Computed values

Compound, Symmetry, Theory, Bulk modulus [GPa]
Sc₄C₇, P2₁/c, r²SCAN, 139
Ru3IrGa4, Pmmm, r²SCAN, 231
ZnAl₂S₄, I4̄2m, r²SCAN, 53
La₃Pd₇Sb₄, C2/m, r²SCAN, 105